First-principles data

| Crystal | System | Functional | Remark | Mo 3d5/2 core-level binding energy relative to EF (calibrated against one experimental peak) [eV] | Molybdenum 3d5/2 core-electron binding energy shift (ΔCEBE) from the same level in the substrate [eV] |
|---|---|---|---|---|---|
| bare (110)-oriented molybdenum surface | surface Mo atom (bonded to H and 10 Mo; level with the adsorbate-free surface's top heavy atom; one of 2 alike) beside reacted H2O (split into OH (on Mo) and H (on Mo)), coverage 0.89 per nm² | PBEsol ΔSCF on r²SCAN+rVV10 geometries | other products may be lower | 227.65 | -0.25 |